- BaSrAgZn (F-43m, #216): r2SCAN unscreened plasma frequency 4.20 eV, rms Fermi velocity ⟨v_F²⟩^(1/2) 4.82 ×10⁵ m/s, λ × ρ$_{0}$ 14.4 ×10⁻¹⁶ Ω m²
- AgMg$_{2}$NpO$_{6}$ (R3, #146), Mössbauer hyperfine parameters of 237Np: r2SCAN δ(Np) relative to NpAl$_{2}$ -78 mm/s